First-principles data

* C19H13CoNO5 [C2/c, No. 15]: r²SCAN+rVV10 mean Bader basin volume (N) 8.8 Å³, mean Bader basin volume (H) 6.0 Å³, mean Bader basin volume (Co) 9.0 Å³, mean Bader basin volume (C) 10.2 Å³, mean Bader basin volume (O) 14.4 Å³
* Fr8CmO6 [P-1, No. 2]: r²SCAN+rVV10 mean Bader basin volume (Fr) 41.1 Å³, mean Bader basin volume (Cm) 16.7 Å³, mean Bader basin volume (O) 16.9 Å³